First-principles data

1. WPd6Ag (P4/mmm): r²SCAN CIELAB lightness L* 86, a* 0.00, colour coordinate b* 2, chroma C* 2
2. β-Mn-type Mo3Co2N: r²SCAN CIELAB lightness L* 83, a* 0.00, colour coordinate b* 2, chroma C* 2
3. Mg2HfPd8 (C2/m): r²SCAN CIELAB lightness L* 80, a* 1, colour coordinate b* 0.00, chroma C* 1
4. SrPd4As2 (Cmmm): r²SCAN CIELAB lightness L* 73, a* 5, colour coordinate b* 0.00, chroma C* 5
5. Sm2Ni2In (Cmmm): r²SCAN CIELAB lightness L* 79, a* 1, colour coordinate b* 3, chroma C* 3
6. SrAgIn (Imm2): r²SCAN CIELAB lightness L* 84, a* 0.00, colour coordinate b* 4, chroma C* 4
7. SrYPt2Zn2 (P-3m1): r²SCAN CIELAB lightness L* 81, a* -2, colour coordinate b* 12, chroma C* 13
8. Ta4CuB (P4/mcc): r²SCAN CIELAB lightness L* 80, a* 2, colour coordinate b* 5, chroma C* 6
9. Sc3CoSn (P63/mmc): r²SCAN CIELAB lightness L* 78, a* 1, colour coordinate b* -2, chroma C* 2
10. Y4AsPTe2 (P2/m): r2SCAN+rVV10 CIELAB lightness L* 58, a* -1, colour coordinate b* -5, chroma C* 5
11. MgSi (P-1): r²SCAN CIELAB lightness L* 77, a* -2, colour coordinate b* -3, chroma C* 3
12. Sc2ZrCu4Ge4 (Immm): r²SCAN CIELAB lightness L* 77, a* -2, colour coordinate b* 1, chroma C* 2
13. Ni2Cu2Zn (C2/m): r²SCAN CIELAB lightness L* 81, a* 2, colour coordinate b* 2, chroma C* 3
14. Ca2La4Sb3O2 (I4/mmm): r2SCAN+rVV10 CIELAB lightness L* 60, a* -5, colour coordinate b* -10, chroma C* 11
15. YAuP2 (P4/nmm): r²SCAN CIELAB lightness L* 74, a* 2, colour coordinate b* 4, chroma C* 5
16. LaScPd2 (P4/mmm): r²SCAN CIELAB lightness L* 77, a* 1, colour coordinate b* 5, chroma C* 5
17. Ta2Se (P4/nmm): r2SCAN+rVV10 CIELAB lightness L* 74, a* 4, colour coordinate b* 5, chroma C* 7
18. Ca2MgPt4Si3 (P-4m2): r²SCAN CIELAB lightness L* 80, a* 0.00, colour coordinate b* 8, chroma C* 8
19. SrCuAgSb2 (I-4m2): r2SCAN+rVV10 CIELAB lightness L* 73, a* 3, colour coordinate b* -6, chroma C* 6
20. Ir3AuZn4 (I4/mmm): r²SCAN CIELAB lightness L* 79, a* 0.00, colour coordinate b* 2, chroma C* 2
21. SrRhAl3 (P4/nmm): r²SCAN CIELAB lightness L* 80, a* -5, colour coordinate b* 5, chroma C* 7
22. LaRhZnSi2 (I-4m2): r²SCAN CIELAB lightness L* 74, a* -1, colour coordinate b* -1, chroma C* 2
23. Sc4PtAl3 (P4/mmm): r²SCAN CIELAB lightness L* 81, a* 0.00, colour coordinate b* 6, chroma C* 6
24. BaPd6Ga12 (R-3m): r²SCAN CIELAB lightness L* 83, a* 1, colour coordinate b* -3, chroma C* 3
25. Ti2WAl (Fm-3m): r²SCAN CIELAB lightness L* 79, a* 2, colour coordinate b* 2, chroma C* 3
26. ordered La2NBr0.5Cl0.5 (P-6m2): r²SCAN CIELAB lightness L* 76, a* -1, colour coordinate b* 62, chroma C* 62
27. ordered Zr0.5Ti0.5Ga (P4/mmm): r²SCAN CIELAB lightness L* 74, a* 3, colour coordinate b* 0.00, chroma C* 3
28. LaRhAgGa2 (P4/nmm): r²SCAN CIELAB lightness L* 79, a* -1, colour coordinate b* 5, chroma C* 5
29. Mg6In5Ga (Cmmm): r²SCAN CIELAB lightness L* 93, a* -3, colour coordinate b* 0.00, chroma C* 3
30. BiSn4Te5 (I4/m): r2SCAN+rVV10 CIELAB lightness L* 89, a* 3, colour coordinate b* 1, chroma C* 3
31. Ba2PdCu3Ge4 (P-4m2): r²SCAN CIELAB lightness L* 78, a* 4, colour coordinate b* 22, chroma C* 23
32. CoAs (Pnma): r²SCAN CIELAB lightness L* 74, a* 0.00, colour coordinate b* 6, chroma C* 6